DFT results

DFT-r2SCAN run on Mo (Im-3m), Si-O pair (Si on Mo's site and interstitial O), 108-site supercell, 1.73 Å apart, sharing no host neighbours, O beside 5 Mo finished: minimum O-Mo distance = 2.06 Å